Calculations on indium substituting for titanium in rhombohedral barium metatitanate with HSE yield a d_min(In–O), q = +1 of 2.11 Å, a displacement of In from the lattice site in charge state +1 of 0.17 Å, a d_min(In–O), q = -1 of 2.12 Å and a displacement of In from the lattice site in charge state -1 of 0.18 Å.